Calculated properties

Within HSE06, Cu on Zr's site in monoclinic ZrO2 (P21/c) (charge 0, spin 1/2, about C1 symmetry, nucleus: Zr with 7 O at 2.08 to 2.18 Å, 2.08 Å from the atom with the most spin) (remark: hardly checked against measurements for such a metal; the isotropic part is numerically unsure by about 3 MHz; the isotropic part lacks core polarization) is found to have a ⁹¹Zr hyperfine interaction tensor eigenvalue closest to zero of 12.9 MHz, an intermediate-magnitude principal value of the ⁹¹Zr hyperfine tensor of 13.9 MHz and an A(⁹¹Zr) principal value (largest in magnitude) of 14.7 MHz.
Within HSE06, La substituting for Hf (La$_\text{Hf}$) in ZrHfO$_4$ (Pc, No. 7) (polar orthorhombic phase, Hf and Zr in alternate (001) planes, charge +2, spin 3/2, about C1 symmetry, nucleus: Zr with 7 O at 2.03 to 2.28 Å, 7.65 Å from the atom with the most spin) (remark: a lower, rearranged state exists; the defect's images may have set the spin's place; the isotropic part is numerically unsure by about 3 MHz; the isotropic part lacks core polarization) is found to have a ⁹¹Zr hyperfine interaction tensor eigenvalue closest to zero of -2.96 MHz, an intermediate-magnitude principal value of the ⁹¹Zr hyperfine tensor of -3.02 MHz and an A(⁹¹Zr) principal value (largest in magnitude) of -8.51 MHz.